Simulation summary

Compound, Symmetry, Method, Result
PbAl2S4, Cccm, HSE06, computed minimum direct energy gap 3.48 eV
SrAu2Si2, I4/mmm, r2SCAN, ρ_calc 9.00 g/cm^3; cohesive energy 4.12 eV per atom; DOS at EF 0.296 per eV per atom
trigonal NaCu4S4, P-3m1, r2SCAN+rVV10, spectral width of the transparent region above the lowest plasmon frequency 0.63 eV; width of the photon-energy range with indefinite permittivity 0.68 eV; chroma C* 12; lightness L* 51; colour coordinate a* -4; b* (yellowness/blueness) -12
cubic TiTaRe2, Fm-3m, r2SCAN, enthalpy of formation -0.51 eV per atom